First-principles data

r²SCAN gives Cr3B4 (space group Immm, orthorhombic) a Cr root mean square displacement (1D RMSD) at 0 K of 0.037 Å and a B root mean square displacement (1D RMSD) at 0 K of 0.052 Å.